Calculated properties

When AlH3 in R-3c (-2% uniaxial strain along [0001]) is calculated with DFT-PBEsol (remark: doubtful), the mh* (harmonic average over directions) is 1.493 m_e.